Calculated properties

bare amorphous InGaZnO4, O atom (bonded to Ru, and to Ga of the surface) of intact adsorbed RuO4, coverage 0.86 per nm² / HSE06 ΔSCF on r2SCAN+rVV10 geometries (remark: not checked against measurements; one small patch, and a learned potential made the glass; less sure, as electrons probably drifted into a level that the hole pulls down) / O 1s core-level shift with respect to Ru-bound O in gaseous RuO₄: -2.57 eV